AgGdSi(101̄0) slab (P6̄2m, hexagonal), 12.1 Å thick film / DFT-PBEsol / average nearest-neighbor distance 2.745 Å / slab thickness between the outermost nuclei 11.00 Å / minimum atomic pair distance r_min 2.649 Å
Ag₂GeS₂Se(100) slab (Cmc2₁, orthorhombic), 5.9 Å thick film / DFT-HSE06 / average nearest-neighbor distance 2.307 Å / slab thickness between the outermost nuclei 3.842 Å / minimum atomic pair distance r_min 2.190 Å
Au₂MnZn(110) slab (Fm3̄m, cubic), 6.6 Å thick film / DFT-r2SCAN / average nearest-neighbor distance 2.730 Å / slab thickness between the outermost nuclei 4.645 Å / minimum atomic pair distance r_min 2.719 Å
Nb2VC2 (C2/m), (001) surface, 5.5 Å film / DFT-r2SCAN / average nearest-neighbor distance 1.978 Å / slab thickness between the outermost nuclei 4.140 Å / minimum atomic pair distance r_min 1.861 Å